Computed values

According to r²SCAN, Y3MoN5 (#62) has a magnetization M of 0.00 μB per atom.